Calculations on pseudomorphic Pt on Pd(110) with GGA-PBEsol (remark: the same calculation in r2SCAN+rVV10 missed its lab check on wetting) yield an energy per atom to add monolayer 1 from the unstrained bulk metal (negative if it wets) of 0.20 eV, an energy per atom to add monolayer 2 from the unstrained bulk metal of -0.08 eV, an energy per atom to add monolayer 3 from the unstrained bulk metal of 0.00 eV, a change in surface energy from the first monolayer, against the bulk metal of 0.31 J/m² and an energy per atom to bury the first monolayer under the substrate's top layer of -0.32 eV.
With RPBE, we obtain for pseudomorphic W on TiN(111), θ_O = 1 ML on the sites of the next N plane (remark: the same calculation in r2SCAN+rVV10 missed its lab check on wetting; an idealized termination) an energy per atom to add monolayer 1 from the unstrained bulk metal (negative if it wets) of 2.45 eV, an energy per atom to add monolayer 2 from the unstrained bulk metal of -0.02 eV, an energy per atom to add monolayer 3 from the unstrained bulk metal of 0.59 eV, a change in surface energy from the first monolayer, against the bulk metal of 5.08 J/m² and a binding energy per atom of the first monolayer against free atoms (positive if bound) of 5.20 eV.
Calculations on pseudomorphic Co on Au(100) with rev-vdW-DF2 (remark: the same calculation in r2SCAN+rVV10 missed its lab check on wetting) yield an energy per atom to add monolayer 1 from the unstrained bulk metal (negative if it wets) of 1.34 eV, an energy per atom to add monolayer 2 from the unstrained bulk metal of -0.19 eV, an energy per atom to add monolayer 3 from the unstrained bulk metal of 0.23 eV, a change in surface energy from the first monolayer, against the bulk metal of 2.52 J/m², a binding energy per atom of the first monolayer against free atoms (positive if bound) of 3.83 eV and an energy per atom to bury the first monolayer under the substrate's top layer of -0.81 eV.
With r2SCAN+rVV10, we obtain for pseudomorphic Al on Nb(100) (remark: this method missed its lab check on wetting) an energy per atom to add monolayer 1 from the unstrained bulk metal (negative if it wets) of -1.29 eV, an energy per atom to add monolayer 2 from the unstrained bulk metal of 0.27 eV, an energy per atom to add monolayer 3 from the unstrained bulk metal of -0.13 eV, a change in surface energy from the first monolayer, against the bulk metal of -1.91 J/m², a binding energy per atom of the first monolayer against free atoms (positive if bound) of 5.03 eV and an energy per atom to bury the first monolayer under the substrate's top layer of 1.21 eV.
With RPBE, we obtain for Os grown pseudomorphically on Au(111) (remark: the same calculation in r2SCAN+rVV10 missed its lab check on wetting) an energy per atom to add monolayer 1 from the unstrained bulk metal (negative if it wets) of 2.40 eV, an energy per atom to add monolayer 2 from the unstrained bulk metal of -0.29 eV, an energy per atom to add monolayer 3 from the unstrained bulk metal of 0.22 eV, a change in surface energy from the first monolayer, against the bulk metal of 5.04 J/m², a binding energy per atom of the first monolayer against free atoms (positive if bound) of 5.19 eV and an energy per atom to bury the first monolayer under the substrate's top layer of -0.61 eV.
With rev-vdW-DF2, we obtain for Re grown pseudomorphically on Al(110) (remark: the same calculation in r2SCAN+rVV10 missed its lab check on wetting) an energy per atom to add monolayer 1 from the unstrained bulk metal (negative if it wets) of 1.29 eV, an energy per atom to add monolayer 2 from the unstrained bulk metal of 0.39 eV, an energy per atom to add monolayer 3 from the unstrained bulk metal of -0.18 eV, a change in surface energy from the first monolayer, against the bulk metal of 1.79 J/m², a binding energy per atom of the first monolayer against free atoms (positive if bound) of 6.79 eV and an energy per atom to bury the first monolayer under the substrate's top layer of -1.25 eV.
Calculations on an epitaxial Co film lattice-matched in plane to bare Ti-terminated TiN(111) with GGA-PBEsol (remark: the same calculation in r2SCAN+rVV10 missed its lab check on wetting; the slab's magnetism may be an artefact) yield an energy per atom to add monolayer 1 from the unstrained bulk metal (negative if it wets) of 0.32 eV, an energy per atom to add monolayer 2 from the unstrained bulk metal of 0.70 eV, an energy per atom to add monolayer 3 from the unstrained bulk metal of 0.62 eV, a change in surface energy from the first monolayer, against the bulk metal of 0.67 J/m² and a binding energy per atom of the first monolayer against free atoms (positive if bound) of 5.50 eV.
Calculations on Ti grown pseudomorphically on Pt(110) with RPBE (remark: the same calculation in r2SCAN+rVV10 missed its lab check on wetting) yield an energy per atom to add monolayer 1 from the unstrained bulk metal (negative if it wets) of -1.75 eV, an energy per atom to add monolayer 2 from the unstrained bulk metal of 0.47 eV, a change in surface energy from the first monolayer, against the bulk metal of -2.48 J/m² and a binding energy per atom of the first monolayer against free atoms (positive if bound) of 6.56 eV.
Calculations on pseudomorphic Re on Os(0001) with RPBE (remark: the same calculation in r2SCAN+rVV10 missed its lab check on wetting) yield an energy per atom to add monolayer 1 from the unstrained bulk metal (negative if it wets) of -0.11 eV, an energy per atom to add monolayer 2 from the unstrained bulk metal of -0.06 eV, an energy per atom to add monolayer 3 from the unstrained bulk metal of -0.06 eV, a change in surface energy from the first monolayer, against the bulk metal of -0.26 J/m², a binding energy per atom of the first monolayer against free atoms (positive if bound) of 7.15 eV and an energy per atom to bury the first monolayer under the substrate's top layer of -0.27 eV.
With GGA-PBEsol, we obtain for a pseudomorphic Cu overlayer on clean TaC(100) (remark: the same calculation in r2SCAN+rVV10 missed its lab check on wetting) an energy per atom to add monolayer 1 from the unstrained bulk metal (negative if it wets) of 0.70 eV, an energy per atom to add monolayer 2 from the unstrained bulk metal of -0.19 eV, an energy per atom to add monolayer 3 from the unstrained bulk metal of 0.17 eV, a change in surface energy from the first monolayer, against the bulk metal of 1.13 J/m² and a binding energy per atom of the first monolayer against free atoms (positive if bound) of 3.38 eV.
Calculations on Os grown pseudomorphically on Pd(111) with GGA-PBEsol (remark: the same calculation in r2SCAN+rVV10 missed its lab check on wetting) yield an energy per atom to add monolayer 1 from the unstrained bulk metal (negative if it wets) of 1.03 eV, an energy per atom to add monolayer 2 from the unstrained bulk metal of -0.29 eV, an energy per atom to add monolayer 3 from the unstrained bulk metal of -0.01 eV, a change in surface energy from the first monolayer, against the bulk metal of 2.53 J/m², a binding energy per atom of the first monolayer against free atoms (positive if bound) of 8.43 eV and an energy per atom to bury the first monolayer under the substrate's top layer of -0.62 eV.
With RPBE, we obtain for Al grown pseudomorphically on Ta(100) (remark: the same calculation in r2SCAN+rVV10 missed its lab check on wetting) an energy per atom to add monolayer 1 from the unstrained bulk metal (negative if it wets) of -1.13 eV, an energy per atom to add monolayer 2 from the unstrained bulk metal of 0.21 eV, an energy per atom to add monolayer 3 from the unstrained bulk metal of -0.13 eV, a change in surface energy from the first monolayer, against the bulk metal of -1.63 J/m², a binding energy per atom of the first monolayer against free atoms (positive if bound) of 4.29 eV and an energy per atom to bury the first monolayer under the substrate's top layer of 1.31 eV.
With RPBE, we obtain for Ag grown pseudomorphically on Rh(111) (remark: the same calculation in r2SCAN+rVV10 missed its lab check on wetting) an energy per atom to add monolayer 1 from the unstrained bulk metal (negative if it wets) of -0.14 eV, an energy per atom to add monolayer 2 from the unstrained bulk metal of 0.13 eV, an energy per atom to add monolayer 3 from the unstrained bulk metal of 0.17 eV, a change in surface energy from the first monolayer, against the bulk metal of -0.35 J/m², a binding energy per atom of the first monolayer against free atoms (positive if bound) of 2.16 eV and an energy per atom to bury the first monolayer under the substrate's top layer of 0.71 eV.
With GGA-PBEsol, we obtain for Cu grown pseudomorphically on Rh(110) (remark: the same calculation in r2SCAN+rVV10 missed its lab check on wetting) an energy per atom to add monolayer 1 from the unstrained bulk metal (negative if it wets) of -0.39 eV, an energy per atom to add monolayer 2 from the unstrained bulk metal of -0.02 eV, an energy per atom to add monolayer 3 from the unstrained bulk metal of 0.07 eV, a change in surface energy from the first monolayer, against the bulk metal of -0.61 J/m², a binding energy per atom of the first monolayer against free atoms (positive if bound) of 4.46 eV and an energy per atom to bury the first monolayer under the substrate's top layer of 0.64 eV.
With RPBE, we obtain for pseudomorphic Zn on Os(0001) (remark: the same calculation in r2SCAN+rVV10 missed its lab check on wetting) an energy per atom to add monolayer 1 from the unstrained bulk metal (negative if it wets) of -0.73 eV, an energy per atom to add monolayer 2 from the unstrained bulk metal of -0.13 eV, an energy per atom to add monolayer 3 from the unstrained bulk metal of -0.04 eV, a change in surface energy from the first monolayer, against the bulk metal of -1.78 J/m², a binding energy per atom of the first monolayer against free atoms (positive if bound) of 1.47 eV and an energy per atom to bury the first monolayer under the substrate's top layer of 1.20 eV.
Calculations on V grown pseudomorphically on Fe(100) with RPBE (remark: the same calculation in r2SCAN+rVV10 missed its lab check on wetting) yield an energy per atom to add monolayer 1 from the unstrained bulk metal (negative if it wets) of -0.02 eV, an energy per atom to add monolayer 2 from the unstrained bulk metal of 0.01 eV, an energy per atom to add monolayer 3 from the unstrained bulk metal of -0.05 eV, a change in surface energy from the first monolayer, against the bulk metal of -0.05 J/m², a binding energy per atom of the first monolayer against free atoms (positive if bound) of 4.86 eV and an energy per atom to bury the first monolayer under the substrate's top layer of -0.16 eV.
Calculations on pseudomorphic Ni on monolayer h-BN with r2SCAN+rVV10 (remark: this method missed its lab check on wetting) yield an energy per atom to add monolayer 1 from the unstrained bulk metal (negative if it wets) of 1.41 eV, an energy per atom to add monolayer 2 from the unstrained bulk metal of -0.06 eV, an energy per atom to add monolayer 3 from the unstrained bulk metal of -0.01 eV, a change in surface energy from the first monolayer, against the bulk metal of 4.18 J/m² and a binding energy per atom of the first monolayer against free atoms (positive if bound) of 3.44 eV.
With GGA-PBEsol, we obtain for pseudomorphic Zn on single-layer WS₂ (remark: the same calculation in r2SCAN+rVV10 missed its lab check on wetting) an energy per atom to add monolayer 1 from the unstrained bulk metal (negative if it wets) of 0.94 eV, an energy per atom to add monolayer 2 from the unstrained bulk metal of 0.23 eV, an energy per atom to add monolayer 3 from the unstrained bulk metal of 0.18 eV, a change in surface energy from the first monolayer, against the bulk metal of 1.75 J/m² and a binding energy per atom of the first monolayer against free atoms (positive if bound) of 0.65 eV.
Calculations on a pseudomorphic Fe overlayer on clean ZrN(100) with GGA-PBEsol (remark: the same calculation in r2SCAN+rVV10 missed its lab check on wetting) yield an energy per atom to add monolayer 1 from the unstrained bulk metal (negative if it wets) of 1.58 eV, an energy per atom to add monolayer 2 from the unstrained bulk metal of -0.39 eV, an energy per atom to add monolayer 3 from the unstrained bulk metal of 0.39 eV, a change in surface energy from the first monolayer, against the bulk metal of 2.42 J/m² and a binding energy per atom of the first monolayer against free atoms (positive if bound) of 4.07 eV.
With rev-vdW-DF2, we obtain for Ta grown pseudomorphically on Ir(100) (remark: the same calculation in r2SCAN+rVV10 missed its lab check on wetting) an energy per atom to add monolayer 1 from the unstrained bulk metal (negative if it wets) of -0.39 eV, an energy per atom to add monolayer 2 from the unstrained bulk metal of -0.15 eV, an energy per atom to add monolayer 3 from the unstrained bulk metal of 0.22 eV, a change in surface energy from the first monolayer, against the bulk metal of -0.83 J/m², a binding energy per atom of the first monolayer against free atoms (positive if bound) of 8.64 eV and an energy per atom to bury the first monolayer under the substrate's top layer of -0.99 eV.
With RPBE, we obtain for a pseudomorphically strained Ag thin film on an adsorbate-free Ta-terminated θ-TaN(0001) substrate (remark: the same calculation in r2SCAN+rVV10 missed its lab check on wetting) an energy per atom to add monolayer 1 from the unstrained bulk metal (negative if it wets) of -0.55 eV, an energy per atom to add monolayer 2 from the unstrained bulk metal of -0.14 eV, an energy per atom to add monolayer 3 from the unstrained bulk metal of -0.02 eV, a change in surface energy from the first monolayer, against the bulk metal of -1.18 J/m² and a binding energy per atom of the first monolayer against free atoms (positive if bound) of 2.56 eV.
Calculations on pseudomorphic Fe on bare TiN(111), ending in Ti with r2SCAN+rVV10 (remark: this method missed its lab check on wetting; the slab's magnetism may be an artefact) yield an energy per atom to add monolayer 1 from the unstrained bulk metal (negative if it wets) of 0.39 eV, an energy per atom to add monolayer 2 from the unstrained bulk metal of 0.24 eV, an energy per atom to add monolayer 3 from the unstrained bulk metal of 0.46 eV, a change in surface energy from the first monolayer, against the bulk metal of 0.81 J/m² and a binding energy per atom of the first monolayer against free atoms (positive if bound) of 4.49 eV.
With RPBE, we obtain for Ti grown pseudomorphically on Au(110) (remark: the same calculation in r2SCAN+rVV10 missed its lab check on wetting) an energy per atom to add monolayer 1 from the unstrained bulk metal (negative if it wets) of 0.14 eV, an energy per atom to add monolayer 2 from the unstrained bulk metal of 0.39 eV, an energy per atom to add monolayer 3 from the unstrained bulk metal of -0.43 eV, a change in surface energy from the first monolayer, against the bulk metal of 0.18 J/m², a binding energy per atom of the first monolayer against free atoms (positive if bound) of 4.67 eV and an energy per atom to bury the first monolayer under the substrate's top layer of -0.83 eV.
With rev-vdW-DF2, we obtain for Ta grown pseudomorphically on W(110) (remark: the same calculation in r2SCAN+rVV10 missed its lab check on wetting) an energy per atom to add monolayer 1 from the unstrained bulk metal (negative if it wets) of -0.45 eV, an energy per atom to add monolayer 2 from the unstrained bulk metal of -0.06 eV, an energy per atom to add monolayer 3 from the unstrained bulk metal of 0.07 eV, a change in surface energy from the first monolayer, against the bulk metal of -1.01 J/m², a binding energy per atom of the first monolayer against free atoms (positive if bound) of 8.70 eV and an energy per atom to bury the first monolayer under the substrate's top layer of 0.19 eV.
With r2SCAN+rVV10, we obtain for pseudomorphic Zr/c-TaN(100) with a clean substrate surface (remark: this method missed its lab check on wetting; depends on the slab's thickness, as the crystal is unstable; a soft, vacancy-free slab, unlike the real crystal; the slab's layers can slide, which moves energies by 0.2 eV) an energy per atom to add monolayer 1 from the unstrained bulk metal (negative if it wets) of -0.69 eV, an energy per atom to add monolayer 2 from the unstrained bulk metal of 0.26 eV, a change in surface energy from the first monolayer, against the bulk metal of -1.15 J/m² and a binding energy per atom of the first monolayer against free atoms (positive if bound) of 6.65 eV.
Calculations on Cu grown pseudomorphically on Ni(110) with RPBE (remark: the same calculation in r2SCAN+rVV10 missed its lab check on wetting) yield an energy per atom to add monolayer 1 from the unstrained bulk metal (negative if it wets) of -0.26 eV, an energy per atom to add monolayer 2 from the unstrained bulk metal of -0.02 eV, an energy per atom to add monolayer 3 from the unstrained bulk metal of -0.01 eV, a change in surface energy from the first monolayer, against the bulk metal of -0.47 J/m², a binding energy per atom of the first monolayer against free atoms (positive if bound) of 3.30 eV and an energy per atom to bury the first monolayer under the substrate's top layer of 0.40 eV.
With RPBE, we obtain for a pseudomorphic Cu overlayer on clean TiC(100) (remark: the same calculation in r2SCAN+rVV10 missed its lab check on wetting) an energy per atom to add monolayer 1 from the unstrained bulk metal (negative if it wets) of 0.68 eV, an energy per atom to add monolayer 2 from the unstrained bulk metal of -0.43 eV, an energy per atom to add monolayer 3 from the unstrained bulk metal of 0.22 eV, a change in surface energy from the first monolayer, against the bulk metal of 1.17 J/m² and a binding energy per atom of the first monolayer against free atoms (positive if bound) of 2.35 eV.
Calculations on pseudomorphic V on Cu(111) with rev-vdW-DF2 (remark: the same calculation in r2SCAN+rVV10 missed its lab check on wetting) yield an energy per atom to add monolayer 1 from the unstrained bulk metal (negative if it wets) of 0.80 eV, an energy per atom to add monolayer 2 from the unstrained bulk metal of 0.02 eV, an energy per atom to add monolayer 3 from the unstrained bulk metal of 0.15 eV, a change in surface energy from the first monolayer, against the bulk metal of 2.28 J/m² and an energy per atom to bury the first monolayer under the substrate's top layer of -0.39 eV.
Calculations on Nb grown pseudomorphically on Fe(100) with GGA-PBEsol (remark: the same calculation in r2SCAN+rVV10 missed its lab check on wetting) yield an energy per atom to add monolayer 1 from the unstrained bulk metal (negative if it wets) of -0.19 eV, an energy per atom to add monolayer 2 from the unstrained bulk metal of 0.15 eV, an energy per atom to add monolayer 3 from the unstrained bulk metal of 0.19 eV, a change in surface energy from the first monolayer, against the bulk metal of -0.39 J/m² and an energy per atom to bury the first monolayer under the substrate's top layer of 0.35 eV.
With RPBE, we obtain for V grown pseudomorphically on Rh(111) (remark: the same calculation in r2SCAN+rVV10 missed its lab check on wetting) an energy per atom to add monolayer 1 from the unstrained bulk metal (negative if it wets) of 0.00 eV, an energy per atom to add monolayer 2 from the unstrained bulk metal of -0.13 eV, an energy per atom to add monolayer 3 from the unstrained bulk metal of 0.12 eV, a change in surface energy from the first monolayer, against the bulk metal of -0.01 J/m², a binding energy per atom of the first monolayer against free atoms (positive if bound) of 4.84 eV and an energy per atom to bury the first monolayer under the substrate's top layer of -1.13 eV.
With RPBE, we obtain for Mg grown pseudomorphically on Zr(0001) (remark: the same calculation in r2SCAN+rVV10 missed its lab check on wetting; the slab's magnetism may be an artefact) an energy per atom to add monolayer 1 from the unstrained bulk metal (negative if it wets) of -0.38 eV, an energy per atom to add monolayer 2 from the unstrained bulk metal of -0.09 eV, an energy per atom to add monolayer 3 from the unstrained bulk metal of -0.05 eV, a change in surface energy from the first monolayer, against the bulk metal of -0.65 J/m², a binding energy per atom of the first monolayer against free atoms (positive if bound) of 1.71 eV and an energy per atom to bury the first monolayer under the substrate's top layer of 0.67 eV.
With rev-vdW-DF2, we obtain for pseudomorphic Rh/c-TaN(100) with a clean substrate surface (remark: the same calculation in r2SCAN+rVV10 missed its lab check on wetting; depends on the slab's thickness, as the crystal is unstable; includes a change of the substrate itself; a soft, vacancy-free slab, unlike the real crystal; the slab's layers can slide, which moves energies by 0.2 eV) an energy per atom to add monolayer 1 from the unstrained bulk metal (negative if it wets) of 0.33 eV, a change in surface energy from the first monolayer, against the bulk metal of 0.55 J/m² and a binding energy per atom of the first monolayer against free atoms (positive if bound) of 5.78 eV.